{"formula": "Co6AlGe (cobalt aluminum germanide)", "sg": "P4/mmm", "case": "neutral aluminum-on-germanium antisite defect, periodic cell with 32 atoms", "xc": "PBEsol+DMFT", "largest lasting moment of a d shell in the paramagnet [μB]": 1.653, "largest instantaneous moment of a d shell [μB]": 1.885}
{"formula": "(101)-oriented intermetallic ScCr2Ga4 surface", "sg": "I4/mmm", "case": "11.8 Å slab", "xc": "PBEsol+DMFT", "remark": "doubtful: the result may owe much to the strain of another method's geometry", "largest lasting moment of a d shell in the paramagnet [μB]": 3.863, "largest instantaneous moment of a d shell [μB]": 4.037}
{"formula": "Hf6NiTe2 (hafnium nickel telluride)", "sg": "P31m", "case": "neutral hafnium-site vacancy (11-fold site), periodic cell with 27 atoms", "xc": "PBEsol+DMFT", "largest lasting moment of a d shell in the paramagnet [μB]": 0.059, "largest instantaneous moment of a d shell [μB]": 1.077}
{"formula": "(110)-oriented intermetallic TiFeCoGa surface", "sg": "F-43m", "case": "8.1 Å slab", "xc": "PBEsol+DMFT", "largest lasting moment of a d shell in the paramagnet [μB]": 1.180, "largest instantaneous moment of a d shell [μB]": 2.066, "mass enhancement of the quasiparticles": 1.802}
{"formula": "(10-11)-oriented AlB2-type TiB2 surface", "case": "6.1 Å slab", "xc": "PBEsol+DMFT", "largest lasting moment of a d shell in the paramagnet [μB]": 0.111, "largest instantaneous moment of a d shell [μB]": 1.542, "mass enhancement of the quasiparticles": 1.098}
{"formula": "intermetallic IrCoNiAl3", "sg": "Amm2", "case": "neutral aluminum-site vacancy (next to 6 Al, 2 Co, 2 Ir and 4 Ni), periodic cell with 24 atoms", "xc": "PBEsol+DMFT", "largest lasting moment of a d shell in the paramagnet [μB]": 0.304, "largest instantaneous moment of a d shell [μB]": 1.378}
{"formula": "A15 Mo3Ge", "sg": "Pm-3n", "xc": "PBEsol+DMFT", "largest lasting moment of a d shell in the paramagnet [μB]": 0.078, "largest instantaneous moment of a d shell [μB]": 1.749, "mass enhancement of the quasiparticles": 1.102}
{"formula": "TiTe", "sg": "P4/nmm", "xc": "PBEsol+DMFT", "largest lasting moment of a d shell in the paramagnet [μB]": 0.176, "largest instantaneous moment of a d shell [μB]": 1.655, "mass enhancement of the quasiparticles": 1.230}
{"formula": "VMoS3Se", "sg": "P3m1", "xc": "PBEsol+DMFT", "largest lasting moment of a d shell in the paramagnet [μB]": 0.500, "largest instantaneous moment of a d shell [μB]": 1.831}
{"formula": "CrSCl", "sg": "Pmmn", "case": "neutral sulfur-on-chlorine antisite defect, periodic cell with 24 atoms", "xc": "PBEsol+DMFT", "largest lasting moment of a d shell in the paramagnet [μB]": 3.130, "largest instantaneous moment of a d shell [μB]": 3.329}
{"formula": "Cu2FeGe3", "sg": "Cmmm", "xc": "PBEsol+DMFT", "largest lasting moment of a d shell in the paramagnet [μB]": 0.534, "largest instantaneous moment of a d shell [μB]": 1.781, "mass enhancement of the quasiparticles": 1.366}
{"formula": "NiRbC2N2Br", "sg": "I4/mmm", "case": "neutral nickel-site vacancy (next to 4 N), periodic cell with 28 atoms", "xc": "PBEsol+DMFT", "largest lasting moment of a d shell in the paramagnet [μB]": 1.763, "largest instantaneous moment of a d shell [μB]": 1.843}